Simulation summary

ScCu2Si [Cmcm], neutral Cu vacancy, 32-atom cell by DFT (r2SCAN) → density of states within about 0.4 eV of the Fermi energy 0.424 states/eV per atom
RuIr2NiAl4 [P4mm, tetragonal], substitutional copper impurity at the iridium site (14-fold site), 1/8 substitution by DFT (PBEsol) → substitutional energy 1.60 eV
1T-NbSe2 [P-3m1, trigonal], substitutional lead impurity at the niobium site, Pb doping level: 25% by SOGGA → density of states within about 0.4 eV of the Fermi energy 0.412 states/eV per atom
Ta2NbWS8 [Pmm2, orthorhombic], substitutional bromine impurity at the sulfur site (site 4 of 4), 1/32 substitution by DFT (LDA) → density of states within about 0.4 eV of the Fermi energy 0.505 states/eV per atom
Ti2CrPt2CuAl2 [P-4m2, tetragonal], substitutional zirconium impurity at the titanium site, 1/8 substitution by r2SCAN+SOC → density of states within about 0.4 eV of the Fermi energy 0.453 states/eV per atom
CaZn2GaAl [I-4m2, tetragonal], (100) facet, d_slab = 10.1 Å by DFT (r2SCAN) → work function Φ 3.96 eV
ScIrBi [F-43m, cubic], neutral scandium-on-iridium antisite, relative to the pure elements, supercell of 24 atoms by DFT (PBEsol) → formation enthalpy 2.09 eV
Pb4SnSSe4 [R3m, rhombohedral], (11-20) facet, d_slab = 4.3 Å by PET-MAD-S 1.6 (machine-learned potential) → surface formation energy 0.20 J m-2
Ti4NbGa3 [I4/mmm, tetragonal], (100) facet, d_slab = 8.7 Å by DFT (PBEsol) → work function Φ 4.53 eV
CsClF6 [R-3], neutral F interstitial, 24-atom cell by DFT (PBEsol) → total spin moment ms of the cell 1 μ_B, maximum local spin moment 0.594 μ_B
LaHCl2 [Cmcm, orthorhombic] by PBEsol+D3(BJ) → hole conductivity effective mass (directional harmonic mean) 3.759 m₀
Pt9Pd2Sb [P4/mmm, tetragonal], substitutional gold impurity at the palladium site, 1/8 substitution by r2SCAN-L (remark: doubtful: it includes the strain energy of another functional's geometry) → substitutional energy 0.27 eV
LiLuC2O6 [R-3, rhombohedral], substitutional indium impurity at the lutetium site, 1/4 substitution by optB88-vdW (remark: doubtful: it includes the strain energy of another functional's geometry) → substitutional energy 5.68 eV
corundum-type V2O3 [R-3c, rhombohedral] by RPA@r2SCAN → E_form -2.45 eV atom⁻¹ [experiment: formation enthalpy -290 kcal/mol, or -2.52 eV/atom (298 K)]
BaOsRhP2 [I-4m2, tetragonal] by hybrid DFT (HSE06) → theoretical electronic band gap 0.00 eV
YPtAg [Cmcm, orthorhombic], (010) facet, d_slab = 19.0 Å by hybrid DFT (HSE06) → density of states within about 0.2 eV of the Fermi energy 0.355 states/eV per atom
HfZrCSi [P4/mmm, tetragonal], (110) facet, d_slab = 7.5 Å by r2SCAN+SOC → density of states within about 0.2 eV of the Fermi energy 0.253 states/eV per atom
Ga4AlP4As [I-4m2, tetragonal], (100) facet, d_slab = 3.9 Å by DFT (r2SCAN) → electron affinity χ 3.35 eV
LaPd6Cu6 [C2/m, monoclinic], neutral copper vacancy (site 2 of 2), 26-atom supercell by DFT (PBEsol) → density of states within about 0.4 eV of the Fermi energy 0.352 states/eV per atom
MgGa [P-6m2], (11-20) surface, 9.5 Å film by vdW-DF2 (remark: doubtful: it includes the strain energy of another functional's geometry) → surface formation energy 0.54 J m-2
AuSn5P4 [I4/mmm, tetragonal], (110) facet, d_slab = 11.1 Å by DFT (r2SCAN) → density of states within about 0.2 eV of the Fermi energy 0.387 states/eV per atom
Pr2Ni2O3N [Fmmm, orthorhombic] by DFT (PBEsol) → average volume per atom 11.7 Å^3/atom
WTiO4 [Pmc21], (110) surface, 7.2 Å film by DFT (r2SCAN) → surface formation energy 0.60 J m-2
Sc4MnCu3 [Pmmm, orthorhombic] by N12 → net magnetization 0.27 Bohr magnetons per atom
Zr2AuGe2 [P4/mbm] by rev-vdW-DF2 → density of states within about 0.2 eV of the Fermi energy 0.382 states/eV per atom
Fe2Pd3Ni, (100) film, about 12 Å thick ({112} on the underlying tetragonal axes) by hybrid DFT (HSE06) → work function Φ 4.29 eV
HfZr2Co9 [R-3m, rhombohedral] by PBEsol+DMFT → largest local d moment surviving at long times in the paramagnet 0.463 μ_B, max. d-shell μ_inst 1.494 μ_B, quasiparticle mass enhancement 1.590
CdAt2, neutral astatine-on-cadmium antisite in a sheet, 36-atom supercell by HSE12 → electron affinity χ 4.79 eV
Al6P5Sb [C2, monoclinic], (100) facet, d_slab = 17.7 Å by WC → theoretical direct gap Eg,dir 0.785 eV
L12 TiPd3 [Pm-3m], Li substituting for Pd, 1 in 24 by DFT (PBEsol) → density of states within about 0.4 eV of the Fermi energy 0.971 states/eV per atom
Sc4GeS2 [P2_1/m, monoclinic], neutral scandium vacancy (next to 2 Ge, 3 S and 1 Sc), 28-atom supercell by r2SCAN+rVV10+SOC → density of states within about 0.4 eV of the Fermi energy 0.584 states/eV per atom
FeCo8Ni3 [P-31m], (10-10) surface, 3.7 Å film by DFT (r2SCAN) → net magnetization 1.78 Bohr magnetons per atom